r2SCAN+rVV10 gives zinc blende ZnO with uncompensated vacancies on 4.17% of the O sites (Zn48O46 supercell, zero stress) (remark: not checked against measurements) a cell parameter a of 4.510 angstrom.